Calculated properties

compound, symmetry, system, functional, remark, E_form [eV]
Ta4AuSiC2, P-6m2, "neutral missing gold atom (V_Au), 32-atom cell, μi = μi(pure element)", SCAN, doubtful: it includes the strain energy of another functional's geometry, 2.54